First-principles data

BaRbSe₄U in No. 107 was studied in r2SCAN+rVV10, where its in-plane (ab) electron effective mass equals 2.5 mₑ and its electron effective mass me* along the c direction equals 43 mₑ.
AgRb₃Te₂ in No. 167 was studied in r2SCAN+rVV10, where its in-plane (ab) electron effective mass equals 0.45 mₑ and its electron effective mass me* along the c direction equals 0.22 mₑ.
CoO₆TeY in No. 163 was studied in r2SCAN+U, where its in-plane (ab) electron effective mass equals 5.1 mₑ and its electron effective mass me* along the c direction equals 9.0 mₑ.
HfLa₂O₅ in No. 15 was studied in DFT-r2SCAN, where its electron eff. mass (5° off the (100) normal) equals 0.56 mₑ, its me* along b equals 0.96 mₑ and its effective mass of electrons at an angle of 5° to the crystallographic c axis equals 1.7 mₑ.
Within DFT-r2SCAN, AcAsOZn in No. 129 is found to have an in-plane (ab) electron effective mass of 0.17 mₑ and an electron effective mass me* along the c direction of 1.6 mₑ.
F₇K₃N₂O₆Sb₂ in No. 12 was studied in DFT-r2SCAN, where its me* along b equals 1.1 mₑ.
Within DFT-r2SCAN, triclinic CuO₄W is found to have an electron effective mass at 15° from the normal to the ac plane of 3.8 mₑ, an electron eff. mass (41° off the (100) normal) of 7.3 mₑ and an effective electron mass at 41° to the a direction of 28 mₑ.
Within r2SCAN+rVV10, CsAuPaS3 in Cmcm is found to have an effective electron mass in the a direction of 3.5 mₑ, an electron effective mass me* along the c direction of 19 mₑ and a me* along b of 22 mₑ.
La₂O₄SiTe in No. 57 was studied in DFT-r2SCAN, where its effective electron mass in the a direction equals 4.7 mₑ, its me* along b equals 5.1 mₑ and its electron effective mass me* along the c direction equals 5.3 mₑ.
Within r2SCAN+U+rVV10, KLi2MnBr6 in P-1 is found to have an effective electron mass at 7° to the a direction of 11 mₑ.
Within r2SCAN+rVV10, Br₆KNb in No. 15 is found to have an effective mass of electrons at an angle of 8° to the crystallographic c axis of 1.3 mₑ, a me* along b of 2.0 mₑ and an electron eff. mass (8° off the (100) normal) of 6.3 mₑ.
Ac₂F₄S in No. 166 was studied in DFT-r2SCAN, where its in-plane (ab) electron effective mass equals 0.70 mₑ and its electron effective mass me* along the c direction equals 0.80 mₑ.
HoPS₄ in No. 142 was studied in DFT-r2SCAN, where its in-plane (ab) electron effective mass equals 1.8 mₑ and its electron effective mass me* along the c direction equals 1.4 mₑ.
BiO₆Pb₂Ta in No. 148 was studied in DFT-r2SCAN, where its in-plane (ab) electron effective mass equals 1.1 mₑ and its electron effective mass me* along the c direction equals 0.42 mₑ.
GdSI in Pmmn was studied in r2SCAN+rVV10, where its effective electron mass in the a direction equals 3.6 mₑ, its me* along b equals 5.4 mₑ and its electron effective mass me* along the c direction equals 44 mₑ.
Within r2SCAN+rVV10, C₁₆H₁₄O₁₀ in No. 2 is found to have an electron mass 11° off the [11̄0] direction of 1.1 mₑ, an electron mass 20° off the [110] direction of 5.3 mₑ and an effective mass of electrons at an angle of 12° to the crystallographic c axis of 7.5 mₑ.
CrO₆VZr in No. 102 was studied in r2SCAN+U, where its in-plane (ab) electron effective mass equals 1.6 mₑ and its electron effective mass me* along the c direction equals 1.7 mₑ.
Within r2SCAN+rVV10, GeHg₂Te₄ in No. 82 is found to have an in-plane (ab) electron effective mass of 0.074 mₑ and an electron effective mass me* along the c direction of 0.096 mₑ.
Within r2SCAN+rVV10, (NH₄)₂C₄O₄ in No. 12 is found to have an effective mass of electrons at an angle of 14° to the crystallographic c axis of 0.99 mₑ, an electron eff. mass (14° off the (100) normal) of 2.5 mₑ and a me* along b of 25 mₑ.
Ag₂Cl₅Sc in No. 63 was studied in r2SCAN+rVV10, where its effective electron mass in the a direction equals 1.5 mₑ, its me* along b equals 8.4 mₑ and its electron effective mass me* along the c direction equals 24 mₑ.
Within DFT-r2SCAN, LaO₃Y in No. 11 is found to have an effective electron mass at 14° to the a direction of 0.63 mₑ, a me* along b of 0.66 mₑ and an electron effective mass in a direction tilted 14 degrees from the perpendicular to the ab plane of 0.74 mₑ.
Within r2SCAN+U+rVV10, CoC₄O₄·6H₂O in No. 14 is found to have a me* along b of 2.6 mₑ, an effective electron mass along c* of 3.0 mₑ and an effective electron mass in the a direction of 13 mₑ.
Within r2SCAN+rVV10, C₁₀H₈N₁₄O₁₀ in No. 2 is found to have an electron effective mass me* (13° off the b-axis) of 6.3 mₑ and an effective electron mass at 15° to the a direction of 18 mₑ.
Ca₂MnNiO₆ in No. 149 was studied in r2SCAN+U, where its in-plane (ab) electron effective mass equals 4.9 mₑ and its electron effective mass me* along the c direction equals 2.3 mₑ.
KMnO₄Rb in No. 62 was studied in r2SCAN+U, where its me* along b equals 3.3 mₑ, its effective electron mass in the a direction equals 3.9 mₑ and its electron effective mass me* along the c direction equals 7.7 mₑ.
Within DFT-r2SCAN, O₆SbSrTa in No. 163 is found to have an in-plane (ab) electron effective mass of 0.56 mₑ.
Ba2ZnBiSb in Cmc21 was studied in r2SCAN+rVV10, where its me* along b equals 0.12 mₑ, its electron effective mass me* along the c direction equals 0.16 mₑ and its effective electron mass in the a direction equals 0.21 mₑ.
C₁₃H₁₉BO₃ in No. 2 was studied in r2SCAN+rVV10, where its effective electron mass at 6° to the a direction equals 4.6 mₑ, its electron mass 14° off the [011̄] direction equals 16 mₑ and its electron effective mass at 23° from the normal to the ac plane equals 31 mₑ.
ordered Cs₀.₅K₀.₅NaS in No. 99 was studied in r2SCAN+rVV10, where its in-plane (ab) electron effective mass equals 0.32 mₑ and its electron effective mass me* along the c direction equals 0.33 mₑ.
Sr15Pd5O24 in C2 was studied in DFT-r2SCAN, where its effective electron mass in the a direction equals 3.3 mₑ.
Cs₂Cu₂F₆Ni in No. 12 was studied in r2SCAN+U, where its me* along b equals 0.56 mₑ, its [101̄]-direction electron mass equals 0.70 mₑ and its electron effective mass in a direction tilted 23 degrees from the perpendicular to the ab plane equals 0.87 mₑ.
BrCl₆K in No. 12 was studied in r2SCAN+rVV10, where its me* along b equals 0.60 mₑ and its electron effective mass in a direction tilted 23 degrees from the perpendicular to the ab plane equals 0.61 mₑ.